Calculations on a vanadium dopant on a tantalum site in Ta2Pd9Te in P4/mmm (substitution level 1/4) with MACE-MPA-0 (machine-learned potential) yield a substitution energy of 0.58 eV.

With r2SCAN+rVV10, we obtain for a sulfur dopant on an oxygen site (next to 2 Bi) in Bi6MoO12 in R-3 (substitution level 1/24) (remark: doubtful: it includes the strain energy of another functional's geometry) a substitution energy of 3.08 eV.

With HSE06+D3(BJ), we obtain for a niobium dopant on a tantalum site (site 3 of 4) in Ta4MoSe10 in Cm (substitution level 1/12) a substitution energy of -0.11 eV.

Calculations on a nickel dopant on a platinum site in Ba2PtZn3Ga4 in P-4m2 (substitution level 1/4) with DFT-PBEsol yield a substitution energy of 1.17 eV.

Calculations on a cadmium dopant on a copper site in chalcopyrite CuGaSe2 (substitution level 1/10) with r2SCAN+rVV10 (remark: doubtful: it includes the strain energy of another functional's geometry) yield a substitution energy of 0.87 eV.

Calculations on a magnesium dopant on a copper site in LaCuCdAs2 in P3m1 (substitution level 1/6) with r2SCAN+D3(BJ)-ATM+SOC (remark: doubtful: it includes the strain energy of another functional's geometry) yield a substitution energy of -0.74 eV.

Calculations on Ca substituting for Sr (next to 4 Sn and 12 Zn) in Sr2Zn5Sn3 in Cmm2 (1 in 6) with r2SCAN+SOC (remark: doubtful: it includes the strain energy of another functional's geometry) yield a substitution energy of 0.29 eV.

With SOGGA, we obtain for an antimony dopant on a germanium site (site 5 of 6) in Ge6C in C2/m (substitution level 1/24) (remark: doubtful: it includes the strain energy of another functional's geometry) a substitution energy of 0.79 eV.

Calculations on a gold dopant on a lithium site in LiPd2 in Fd-3m (substitution level 1/8) with LAK (remark: doubtful: it includes the strain energy of another functional's geometry) yield a substitution energy of 0.83 eV.

With DFT-r2SCAN, we obtain for a selenium dopant on a phosphorus site (site 2 of 3) in CuSi2P3 in Cc (substitution level 1/18) a substitution energy of 1.07 eV.

Calculations on an iron dopant on a titanium site (site 2 of 2) in ZrTi4N2 in R-3m (substitution level 1/16) with DFT (LDA) (remark: doubtful: it includes the strain energy of another functional's geometry) yield a substitution energy of 2.15 eV.

With DFT-PBEsol, we obtain for a lead dopant on an arsenic site in TaNb5AsP5 in P1 (substitution level 1/4) a substitution energy of 3.61 eV.